First-principles data

1. RhCu6Au [P4/mmm, No. 123], 197Au nuclear gamma resonance (NGR) spectrum: DFT (r2SCAN) Mössbauer quadrupole splitting of gold -0.09 mm/s, EFG Vzz (Au) -0.87 ×10²¹ V/m², asymmetry parameter of the electric field gradient at Au 0.00
2. HfVSi2O7 [C2, No. 5]: r2SCAN+U √⟨u_a²⟩ of Si at 298 K 0.058 angstrom, Si rms displacement from equilibrium along b, ⟨u_b²⟩^(1/2), at 298 K 0.065 angstrom, root mean square atomic displacement (Si, ∥ c, 298 K) 0.057 angstrom, √⟨u_a²⟩ of O at 298 K 0.079 angstrom, O rms displacement from equilibrium along b, ⟨u_b²⟩^(1/2), at 298 K 0.089 angstrom, root mean square atomic displacement (O, ∥ c, 298 K) 0.083 angstrom
3. tetragonal YSF, Eu substituting for Y: hybrid DFT (HSE06) (-1/0) thermodynamic transition level above the valence band edge 1.54 eV, (-1/0) thermodynamic transition level below the conduction band edge 0.74 eV
4. CaAu2GeS4 [I222, No. 23], 197Au nuclear gamma resonance (NGR) spectrum: r2SCAN+rVV10 Mössbauer quadrupole splitting of gold -5.07 mm/s, EFG Vzz (Au) -47.8 ×10²¹ V/m², asymmetry parameter of the electric field gradient at Au 0.01
5. CaCuRhO4 [C2/c]: r2SCAN+U calculated energy gap for the semiconducting spin direction 2.04 eV
6. Bi2(SeO3)3 [P21/c, No. 14], neutral Se-site vacancy, in the selenium-rich limit, 4e position at fractional coordinates 0.07, 0.72, 0.12: DFT (r2SCAN) formation energy of the unrelaxed defect 8.57 eV, change in net magnetic moment 2 μB
7. V2CrGe [P42/mmc, No. 131]: r2SCAN+SOC magnetocrystalline anisotropy constant 0.057 MJ/m³, magnetocrystalline anisotropy energy 0.019 meV per magnetic atom
8. Ca2Ir2ZnAl [Ibam, No. 72]: DFT (r2SCAN) EFG Vzz (Ir) 3.11 ×10²¹ V/m², asymmetry parameter of the electric field gradient at Ir 0.82
9. Ca2Pt2Al3 [C2/m, No. 12]: DFT (r2SCAN) EFG Vzz (Pt) 22.0 ×10²¹ V/m², asymmetry parameter of the electric field gradient at Pt 0.52
10. Zn (0001) coating on MgSiN2 (100): r2SCAN+rVV10 (remark: this method failed its lab check) work of adhesion (capped at twice the metal surface energy) 1.02 J m-2
11. Cs4HgP2S8 [P-1, No. 2]: r2SCAN+rVV10 EFG Vzz (Hg) -71.4 ×10²¹ V/m², asymmetry parameter of the electric field gradient at Hg 0.22, absolute value of the nuclear quadrupole coupling constant of mercury 669 MHz, frequency of the uppermost Hg NQR line 337 MHz
12. YPtZnAl2 [I4mm, No. 107]: DFT (r2SCAN) EFG Vzz (Pt) -2.48 ×10²¹ V/m², asymmetry parameter of the electric field gradient at Pt 0.00
13. KZn2(BO3)Cl2 [R32], at 300 K: DFT (r2SCAN) percentage share of four-phonon interactions in the scattering of heat-conducting phonons 17, percent of lattice heat conduction due to interband phonon tunneling 13
14. FePS [P2/m]: r2SCAN+SOC magnetocrystalline anisotropy constant 0.012 MJ/m³, magnetocrystalline anisotropy energy 0.0030 meV per magnetic atom
15. Cs2Au2GeS4 [Fddd]: r2SCAN+rVV10 EFG Vzz (Au) -52.6 ×10²¹ V/m², asymmetry parameter of the electric field gradient at Au 0.39
16. AuSb2S2 [P21/m, No. 11], p-type carriers: HSE06+SOC thermoelectric power (TEP) at 600 K with doping of 1e+18 per cubic centimetre 4 μV K⁻¹, thermoelectric power (TEP) at 600 K with doping of 1e+19 per cubic centimetre 4 μV K⁻¹, thermoelectric power (TEP) at 600 K with doping of 1e+20 per cubic centimetre 4 μV K⁻¹